First-principles data

SiCl3–H bond-breaking step SiHCl3* → SiCl3* + H* on Si-terminated Mo3Si(110) with 3.7 PF3 nm⁻² preadsorbed, surface cell area 1.35 nm² by rev-vdW-DF2 (remark: this method missed its lab check on clean surfaces' barriers; any barrier to entering the layer is left out) → apparent activation barrier, referenced to the gas-phase reactant -0.13 eV
pristine Ir(111), band of the symmetric C-H stretch of CH3 bonded to C (one mode per cell) at the reacting site after the step Ru(EtCp)2 → C14H17Ru* + H* (Ru(EtCp)2 dissociates at a C-H bond of an ethyl's CH3), cell area 1.0 nm² by r2SCAN+rVV10 (remark: such values missed their lab check in r2SCAN+rVV10; the product may have lower forms) → harmonic frequency 2994 1/cm, Morse estimate of the anharmonic vibrational wave number 2864 1/cm, harmonic frequency of the deuterated isotopologue (D replacing H) 2150 1/cm
reaction Ru(hfac)2(CO)2* → Ru(CF3C(O)CC(CF3)O)(hfac)(CO)2* + H* on Ru(0001) precovered with 5.0 O per nm², 1.59 nm² cell, hfac: hexafluoroacetylacetonate by optB88-vdW//rev-vdW-DF2 (remark: the same calculation in rev-vdW-DF2 missed its lab check on clean surfaces' barriers; the barrier may be too high, as the path starts above the reactants' lowest state; any barrier to entering the layer is left out) → apparent activation barrier, referenced to the gas-phase reactant -0.93 eV
cubic BAs (space group F-43m), interstitial W, neutral, 1e20 defects/cm³ by HSE06 (partly with r2SCAN force constants) + T-matrix and Boltzmann transport (remark: the same calculation in r2SCAN missed its lab check; from a small supercell, whose images affect the defect strongly) → average rate of phonon scattering by defects at 1.5 THz 4.1 ns⁻¹, average rate of phonon scattering by defects at 2 THz 21 ns⁻¹, average rate of phonon scattering by defects at 3 THz 420 ns⁻¹, average rate of phonon scattering by defects at 4 THz 160 ns⁻¹, average rate of phonon scattering by defects at 6 THz 140 ns⁻¹, average rate of phonon scattering by defects at 8 THz 160 ns⁻¹
Al3 Ir1 (space group P6_3/mmc, No. 194), freestanding [0001]-oriented nanowire, 0.98 nm in diameter,, wire stoichiometry Al28Ir10, 38 atoms in the 1D unit cell by r²SCAN (remark: partly reconstructed from the ideal cut; magnetic here, unlike the bulk, perhaps spuriously) → average relaxation-induced bond strain with respect to the ideal as-cut geometry -0.3 %, largest center-to-center distance between atoms across the nanowire 8.4 Å
Hf2Si2O5N2 in non-crystalline form, one H2 molecule, at one cell's bottleneck, in a ring of 3 Hf, 2 Si, 1 N and 4 O atoms, centred 1.57 Å from the nearest atom of the undisturbed glass, closest contact H to O 1.69 Å by rev-vdW-DF2 on r2SCAN+rVV10 geometries (remark: not checked against measurements; a learned potential made the glass; bonds of the glass change) → energy barrier for permeation from the gas phase to the highest saddle point on the most favourable path through the glass 1.71 eV, overall diffusion barrier along the optimal minimum-energy path (MEP) through the glass, referenced to the lowest-energy site 1.97 eV
amorphous In-Ga-Zn oxide (In:Ga:Zn = 1:4:1), O atom (bonded to 3 Ga; 2.89 Å from the defect) at an O vacancy (charge +2; the missing O was bonded to 3 Ga; nearest metals Ga at 2.4 Å, Ga at 2.8 Å, Ga at 2.9 Å, Ga at 3.2 Å and Ga at 3.3 Å) by r²SCAN (remark: not checked against measurements; a learned potential made the glass; includes a lasting rearrangement of the glass; without the cell's charged background, about 0.2 eV higher per unit of positive charge; with the core hole its sign may differ) → initial-state chemical shift of the O 1s binding energy from its mean in the defect-free film -0.12 eV, initial-state ΔBE(O 1s) vs. the same atom without the defect 0.04 eV
reactant complex of the gas-phase ligand exchange Rh(acac)(cod) + AlH(CH3)2 → RhH(cod) + Al(acac)(CH3)2, singlet; acac: acetylacetonate, cod: 1,5-cyclooctadiene by ωB97X-D3(BJ) → scissile Rh–O bond distance 2.09 Å, MBO of the Rh–O bond that breaks in the reaction 0.51, scissile Al–H bond distance 1.62 Å, MBO of the Al–H bond that breaks in the reaction 0.91, Rh-H internuclear distance for the bond formed in going from reactants to products 4.43 Å, Rh-H Mayer bond order (bond formed by the reaction) 0.00
Y,P-codoped polar orthorhombic Hf0.5Zr0.5O2 (Pca2₁) with 3.12% Y and 3.12% P on the cation sites, zero external stress, random alloy modelled by one Hf15Zr15YPO64 SQS by GGA-PBEsol (remark: not checked against measurements) → Hill-averaged bulk modulus 199 GPa, modulus of rigidity (Hill average) 96 GPa
AlF3 bulk (space group R-3c), etch reaction AlF3(s) + DME(g) → AlF3(DME)(g) (DME = 1,2-dimethoxyethane) by rev-vdW-DF2//r2SCAN+rVV10 (remark: only r2SCAN+rVV10 has a lab check's verdict) → overall reaction energy, normalised to the number of atoms removed 1.35 eV
an extra N atom in amorphous Ir45Ta55, mean over cells, without zero-point energy by r²SCAN (remark: not checked against measurements; for H in metallic glasses such barriers are mostly above the measured ones; a learned potential made the glass) → Ea for permeation from N2(g) per atom 0.37 eV, Ea,diff 2.98 eV
am-In2O3, In atom (bonded to 5 O; 3.61 Å from the defect) at an O vacancy (charge 0; the missing O was bonded to 4 In; nearest metals In at 1.9 Å, In at 2.0 Å, In at 2.4 Å, In at 2.5 Å and In at 3.6 Å) by HSE06 on r2SCAN geometries (remark: such values missed their lab check, which had only other elements; a learned potential made the glass; it may ionize in a larger cell) → C_Q (e²qQ/h) of ¹¹⁵In 216 MHz
α-alumina (space group R-3c, No. 167), S replacing O, q = +4, S displaced from the lattice site on relaxation, similar to a vacancy–interstitial complex by HSE → sulfur–oxygen separation (2 closest O atoms neighbouring S or its initial position) 1.60 Å, spring constant for stretching between sulfur and each of the 2 closest oxygen atoms adjacent to it or to its initial position 24.5 eV/Å², distance r(S–Al) to the nearest Al (counting atoms neighbouring S or its initial position) 2.18 Å, S–Al stretching force constant for the nearest Al among the neighbors of S and of its initial site 12.8 eV/Å², sulfur–aluminum separation (2nd closest Al atom neighbouring S or its initial position) 2.38 Å, S–Al stretching force constant for the 2nd nearest Al atom among the neighbors of S and of its initial site 5.8 eV/Å²
Re (space group P63/mmc), Mn migration by the vacancy mechanism, on Re's site, paired with a vacancy of Re by r²SCAN (remark: this method missed its lab check on differences between solutes) → Q with thermal equilibrium vacancies 4.79 eV, diffusion activation energy at constant vacancy concentration 1.54 eV
reaction of ZrCl2F2 with HF to form ZrClF3 and HCl in the gas phase by ωB97X-D3(BJ) → r(Zr–Cl) of the reacting bond in the first reactant 2.33 Å, Mayer bond order of the reacting Zr-Cl bond in the first reactant 1.06, net charge on the Zr atom in reactant 1 by Hirshfeld partitioning 0.85 e, reacting H-F bond distance in reactant 2 0.93 Å, BO_Mayer(H–F) of the reacting bond in reactant 2 0.97
gaseous InMe2(dmp), name: (3-dimethylaminopropyl)dimethylindium (DADI) by binary-encounter-Bethe (BEB) theory on Hartree-Fock orbitals with an ωB97M-V threshold (remark: this method missed its lab check) → maximum of the total ionization cross section σ_ion(E) for electron collisions 25.4 Å²
4H-silicon carbide, Mg–Si defect pair (Mg_Si–Si_C), 4H polytype, charge -1, C3v symmetry, local vibrational mode: the 2nd highest of 4, mostly of atoms other than the defect's Mg, 2-fold degenerate, in a phonon gap by r²SCAN → kinetic energy distribution (KED) fraction for one carbon atom 2.40 Å from the defect's magnesium 0.51, largest single-atom fractional contribution to the mode kinetic energy among the 3 C neighbors 2.03 Å away from the Mg of the defect 0.06, fraction of the mode's kinetic energy on a C atom 2.03 Å from the defect's Mg atom (2nd largest fraction among 3 such atoms) 0.06, fraction of the mode's kinetic energy on a C atom 2.03 Å from the defect's Mg atom (3rd largest fraction among 3 such atoms) 0.05, kinetic energy distribution (KED) fraction for one silicon atom 2.63 Å from the defect's magnesium 0.04, mode KE fraction on one Si at 2.62 Å from defect Mg (higher of 2 values) 0.04
RuSi (ruthenium monosilicide) (space group Pm-3m, No. 221), vacancy-mediated migration of Os, starting pair Os_Si–V_Si, lowest pair with Os at Ru's site, elemental or spontaneous-vacancy rich limits, no competing compounds by r²SCAN (remark: this method missed its lab check; may not be converged with the cell's size; diffusion in real samples may be far faster) → activation energy of diffusion with equilibrium vacancies, Ru-rich 1.58 eV, activation energy of diffusion with equilibrium vacancies, Si-rich 1.85 eV
β-Ga2O3 (space group C2/m), Re on Ga's site, on the Ga site with 6 O neighbours at a mean 2.00 Å, net spin 0 μB at charge +4 and 1 μB at charge +3, in a metastable form at charge +4 by HSE (remark: such values missed their lab check) → lattice relaxation energy in charge state +4, starting from the relaxed structure of charge state +3 1.03 eV, electron–phonon coupling strength (Huang–Rhys factor) in charge state +4, from the geometry of charge state +3 29, effective phonon energy ħΩ in charge state +4, along the +4/+3 configuration coordinate 29 meV, lattice relaxation energy in charge state +3, starting from the relaxed structure of charge state +4 1.18 eV, electron–phonon coupling strength (Huang–Rhys factor) in charge state +3, from the geometry of charge state +4 31, effective phonon energy ħΩ in charge state +3, along the +4/+3 configuration coordinate 32 meV
TS for the abstraction SiH(CH3)3 + NH2 → SiH(CH2)(CH3)2 + NH3 in the gas phase, doublet-state reaction by ωB97X-D3(BJ) → absolute value of the imaginary frequency 1792 1/cm, overall charge on the first reactant's atoms by Hirshfeld (stockholder) partitioning 0.05 e, α minus β electron population on the first reactant's atoms 0.47
bare W(110) surface, surface W atom (bonded to 10 W, and to Cl and Al of the adsorbate; 0.1 Å above the adsorbate-free surface's top heavy atom) beside the adsorbed product of the step AlCl3 → AlCl2* + Cl*, surface coverage 0.88 nm⁻² by r2SCAN ΔSCF on r2SCAN+rVV10 geometries (remark: its lab check passed, but had no case like this; the product may have lower forms) → W 4f7/2 binding energy (referenced to the Fermi level, calibrated to one measured line) 31.35 eV, ΔBE(W 4f7/2) vs. the substrate peak -0.04 eV, W 4f7/2 initial-state shift vs. the substrate line 0.12 eV, final-state (screening) contribution to the W 4f7/2 binding energy shift from the substrate line -0.16 eV
zircon-type hafnium silicate, Ba replacing Si, growth conditions chosen to minimise the dopant's formation energy, chemical potentials of -5.95 eV (Ba) and -7.1 eV (Si) referenced to the elements by r2SCAN with HSE06 band edges + a polaron self-interaction correction (remark: not converged with the cell's size; not checked against measurements) → formation energy (charge -1, Fermi level at VBM) 11.63 eV
amorphous In-Zn oxide (In:Zn = 1:5), Zn atom (bonded to 4 O; 3.71 Å from the defect) at interstitial H (charge -1; as a hydroxyl; nearest metals Zn at 2.5 Å, Zn at 2.5 Å, Zn at 2.6 Å, Zn at 2.7 Å and In at 2.9 Å) by LAK on r2SCAN geometries (remark: such values missed their lab check; a learned potential made the glass; it may ionize in a larger cell; metals trap two of the electrons, and in HSE06 such forms are almost never as stable as charge +1; includes a lasting rearrangement of the glass) → ⁶⁷Zn quadrupole coupling constant (C_Q) 15.2 MHz
V_O defect in the interface region of HfO2 on GaN(0001), 0.8 Å inside the a-HfO2 layer, measured from interface 1 with the Ga-face (0001) of GaN, site bonded to 1 Ga atoms and 2 Hf atoms by TASK (remark: one site in one model; a metastable level in HSE06; includes a wider rearrangement of the stack; not converged with the cell's size; the same calculation in HSE06 missed its lab check) → thermodynamic charge transition level ε(+1/0) referenced to the GaN valence band maximum 1.59 eV
O-vacancy defect near the Hf0.5Zr0.5O2(100) (orthorhombic)/Al2O3 (amorphous) interface, 5.9 Å from interface 1 on the o-Hf0.5Zr0.5O2 side, site with 1 Hf and 2 Zr neighbours by r²SCAN (remark: one site in one model; shallow levels aren't counted; the defect moves or rebonds away from this site) → stable charge state with the Fermi level at the VBM of orthorhombic Hf0.5Zr0.5O2 2 e, thermodynamically stable charge state at EF = E_CBM of orthorhombic Hf0.5Zr0.5O2 -2 e
ZrSiO4 (zirconium silicate) (space group I4_1/amd, No. 141), H in an interstitial position, charge +1, C1 symmetry, local vibrational mode: the 4th highest of 4, mostly of atoms other than the defect's H, in a phonon gap by r²SCAN (remark: its lab check passed, but had no case like this) → H→D isotope shift of the defect's harmonic vibrational frequency -8.9 1/cm, ν(H)/ν(D) (harmonic, H → D at the defect) 1.012
reaction of BCl2F with HF to form BClF2 and HCl in the gas phase by r2SCAN-D4//ωB97X-D3(BJ) → ΔrH(298 K) -65.9 kJ/mol
silicon (100)-(2×1) with a single fluorine on each dimer atom, etch step (*Si)2(*SiF)SiF + HF(g) → (*Si)2SiF2 + *SiHF (HF breaking the Si-Si dimer bond), 1.18 nm² surface cell by ωB97M-V//r2SCAN+rVV10 (remark: r2SCAN+rVV10 missed its lab check on barriers) → activation energy from the adsorbed state 1.67 eV
amorphous In-Ga mixed oxide with a molar In-to-Ga ratio of 2:1, O atom (bonded to 3 Ga; 2.38 Å from the defect) at interstitial H (charge -1; as H on metal; nearest metals Ga at 1.8 Å, In at 1.9 Å, Ga at 2.5 Å, Ga at 2.9 Å and Ga at 3.1 Å) by HSE06 on r2SCAN geometries (remark: such values missed their lab check; a learned potential made the glass; usually not the lowest form at this charge) → C_Q(¹⁷O) 7.18 MHz
the second transition state in the aqueous cleavage of the Si-O bond of Si(OH)3-OB(OH)3⁻ (a cluster model of borosilicate glass) by HF with HCl, 3 further explicit waters, etchant at 1 mol/L, its parts already together, associative path; at this point: H transfer by ωB97M-V/SMD//B3LYP-D4 → Wiberg bond index (WBI) for the Si-O bond to the departing group 0.71, net atomic charge of the silicon centre from intrinsic atomic orbitals 1.92 e, IAO partial charge of the leaving oxygen atom -0.90 e
amorphous In-Ga mixed oxide with a molar In-to-Ga ratio of 1:2, O atom (bonded to 1 In and 2 Ga; 3.16 Å from the defect) at an O vacancy (charge +2; the missing O was bonded to 1 In and 2 Ga; nearest metals Ga at 2.4 Å, In at 2.5 Å, Ga at 2.5 Å, In at 3.1 Å and Ga at 3.6 Å) by r²SCAN (remark: such values missed their lab check; a learned potential made the glass; includes a lasting rearrangement of the glass) → C_Q(¹⁷O) 5.93 MHz, quadrupole asymmetry parameter η 0.16
a-HfO2 (6.7 OH/nm²), Zn atom (in C2H5Zn; bonded to C, and to 2 O of the surface) of the adsorbed product of the step O-H* + ZnEt2 → O-ZnEt* + C2H6, surface coverage 0.84 nm⁻² by HSE06 ΔSCF on r2SCAN+rVV10 geometries (remark: its lab check passed, but had no case like this; one small patch, and a learned potential made the glass; its calibration, in a metal, may not carry over; the product may have lower forms) → Zn 2p3/2 core-level binding energy (CLBE, from the surface's pre-adsorption vacuum level, aligned to one measured peak) 1026.54 eV